{"formula": "La₂GaAlO₆", "sg": "P2₁/c, #14", "case": "temperature: 300", "xc": "HSE06", "κL along c at room temperature (HSE06, phonon BTE) [W m-1 K-1]": 4.83}
{"formula": "ordered Sc₀.₅Al₀.₅N", "sg": "Pmc2₁, #26", "xc": "r²SCAN", "average volume per atom [A^3/atom]": 12.1}
{"formula": "TaVN2", "sg": "P-6m2", "xc": "r²SCAN", "magnetic moment per atom [μB per atom]": 0.00}
{"formula": "La₈Mg₂P₃S₆", "sg": "P3̄m1, #164", "xc": "r²SCAN+rVV10", "formation enthalpy [eV/atom]": -2.01}
{"formula": "CuCdPt₂O₆", "sg": "Cmmm, #65", "case": "temperature: 300", "xc": "Boltzmann equation in r²SCAN+U", "remark": "without scattering by spins", "average κ_lat (r2SCAN+U, 300 K) [W m-1 K-1]": 33.6, "κ_lat along the lowest-conductivity axis (T = 300 K, BTE, r²SCAN+U) [W m-1 K-1]": 21.98, "κ_lat anisotropy ratio (max/min) at room temperature from BTE calculations using r2SCAN with a Hubbard U correction": 2.31}
{"formula": "NbV₃O₁₀", "sg": "P4, #75", "xc": "r²SCAN+U", "bulk modulus B [GPa]": 38}
{"formula": "GdCuO₂", "sg": "Pnma, #62", "xc": "r²SCAN", "largest atomic magnetic moment [μ_B]": 6.85, "magnetic polarization J [T]": 0.00, "energy change from FM to the most stable non-FM ordering [meV per magnetic atom]": -3}
{"formula": "CoIr₂S₄", "sg": "Fd3̄m, #227", "xc": "r²SCAN+rVV10", "magnetic moment per atom [μB per atom]": 0.00}
{"formula": "HoCo2CuB2", "sg": "Cmmm", "xc": "r²SCAN", "crystal density [g/cm3]": 9.23, "D(EF) [per eV per atom]": 0.326}
{"formula": "AgCuBeSnTe₄", "sg": "I4̄, #82", "xc": "HSE06+D3", "average volume per atom [A^3/atom]": 27.1}
{"formula": "Ga₂TeS₄", "sg": "I4/m, #87", "case": "temperature: 300", "xc": "r²SCAN+rVV10", "largest eigenvalue of κ_lat (r2SCAN, phonon BTE, T = 300 K) [W m-1 K-1]": 8.22, "Tr(κL)/3 of the isotopically pure material at room temperature (BTE, r2SCAN functional) [W m-1 K-1]": 6.60, "Γ_4ph/Γ_total of heat-carrying phonons at room temperature (r2SCAN, BTE) [%]": 6.4, "mean free path above which phonons carry half of the heat at room temperature (Boltzmann transport, r²SCAN) [nm]": 70.1, "κ_lat along the a axis at room temperature from the phonon Boltzmann equation in r2SCAN [W m-1 K-1]": 5.61, "b-axis κl at room temperature obtained by solving the BTE with the r²SCAN functional [W m-1 K-1]": 5.61}
{"formula": "Li₂Nb₄O₁₁", "sg": "Cc, #9", "xc": "HSE06", "calculated minimum direct band gap [eV]": 4.70, "calculated fundamental gap including spin–orbit effects [eV]": 4.47, "crystal density [g/cm3]": 4.53, "energy above the lowest-energy combination of other phases [meV per atom]": 35}
{"formula": "Mg2AgB3", "sg": "P-3m1", "case": "(0001) surface", "xc": "r²SCAN", "surface energy γ [J/m^2]": 0.92}
{"formula": "BeZnSi₂P₄", "sg": "I4̄, #82", "xc": "r²SCAN", "κ_lat along the a axis at room temperature from the phonon Boltzmann equation in r2SCAN [W m-1 K-1]": 40.48, "b-axis κl at room temperature obtained by solving the BTE with the r²SCAN functional [W m-1 K-1]": 40.48, "lattice thermal conductivity along the c axis at room temperature (BTE, r2SCAN) [W m-1 K-1]": 37.37, "mean free path above which phonons carry half of the heat at room temperature (Boltzmann transport, r²SCAN) [nm]": 498.1, "Tr(κL)/3 of the isotopically pure material at room temperature (BTE, r2SCAN functional) [W m-1 K-1]": 42.22, "Γ_4ph/Γ_total of heat-carrying phonons at room temperature (r2SCAN, BTE) [%]": 5.2}
{"formula": "PoO₂(100) surface", "sg": "Pa3̄, #205", "xc": "r²SCAN", "remark": "perhaps lowered by a distortion", "surface energy γ [J/m^2]": 0.49}
{"formula": "LiCaN", "sg": "Pna21", "case": "temperature: 300", "xc": "HSE06", "κL along the highest-κL direction (BTE, HSE06, 300 K) [W m-1 K-1]": 2.47, "isotropic average of κl at room temperature in the absence of isotopic disorder (HSE06 Boltzmann transport calculation) [W m-1 K-1]": 1.96, "fractional four-phonon scattering rate Γ4/Γ_tot of heat-carrying phonons at room temperature from the HSE06 Boltzmann transport equation (BTE) [%]": 15.5, "mean free path above which phonons carry half of the heat at room temperature (Boltzmann transport, HSE06) [nm]": 6.4, "κph(300 K) along a from HSE06 Boltzmann transport calculations [W m-1 K-1]": 1.32, "κL along b at room temperature (BTE, HSE06) [W m-1 K-1]": 2.05}
{"formula": "Fe2O(PO4)", "sg": "C2/c", "xc": "r²SCAN+U", "calculated minimum direct band gap [eV]": 0.60}
{"formula": "TaVB₂", "sg": "Amm2, #38", "case": "spin-orbit: if heavy", "xc": "Eliashberg theory (on r²SCAN's linear response, with PBEsol's spin-orbit correction)", "isotropic Eliashberg Tc (r2SCAN, SOC-corrected where applicable) [K]": 0.0, "anisotropic Eliashberg Tc (r2SCAN, with any spin-orbit correction) [K]": 0.0, "electron-phonon interaction constant λ": 0.22, "ω_log [meV]": 35.8, "Sommerfeld constant from r2SCAN with any spin-orbit coupling correction included [mJ/(mol K²)]": 2.89, "λ⟨ω²⟩ (r2SCAN, with any SOC correction) [meV²]": 439}
{"formula": "NiPtO₃", "sg": "Pna2₁, #33", "xc": "r²SCAN+U", "magnetic moment per atom [μB per atom]": 0.00}
{"formula": "β-Ga₂O₃", "xc": "r²SCAN's bands fitted to HSE06's (with spin-orbit coupling)", "bandgap of the input band structure (HSE06 with SOC) [eV]": 4.18}
{"formula": "Ni₂ZnAl", "sg": "Fm3̄m, #225", "xc": "r²SCAN", "formation enthalpy [eV/atom]": -0.46}
{"formula": "CuVO₂", "sg": "C2/m, #12", "xc": "r²SCAN+U", "formation enthalpy [eV/atom]": -1.81}
{"formula": "Bi₂MgSnSeS₄", "sg": "P3m1, #156", "xc": "Meep, on r²SCAN with the gap of HSE06", "extinction ratio of the wire-grid polariser at a wavelength of 365 nm [dB]": 50.2, "wire-grid transmission for the passed polarisation at 365 nm [%]": 54}
{"formula": "CoNi₂Cu", "sg": "R3̄m, #166", "xc": "r²SCAN", "formation enthalpy [eV/atom]": 0.03}